DFT results

NiO (space group Fm3̄m, No. 225), temperature: 300, mass of: O, mass: 4.0 by Boltzmann equation in the hybrid HSE06, with O's mass set to 4 (remark: without scattering by spins) → orientationally averaged κph at T = 300 K from the BTE with HSE06 force constants and an artificial mass for one element 84.98 W/(m K), maximum directional κ_lat at T = 300 K from the phonon BTE with HSE06 force constants and an artificial mass for one element 84.98 W/(m K), smallest principal value of the HSE06 BTE lattice thermal conductivity tensor at 300 K with the mass of one element artificially altered 84.98 W/(m K), phonon thermal conductivity anisotropy (highest/lowest direction) at 300 K from the Boltzmann equation in HSE06, with mass substitution on one element 1.00, mean lattice thermal conductivity κl at 300 K from HSE06 Boltzmann transport, with all elements monoisotopic and one assigned a different mass 115.56 W/(m K), κ_lat(300 K) along the a axis from the BTE with HSE06 force constants and mass substitution on one element 84.98 W/(m K)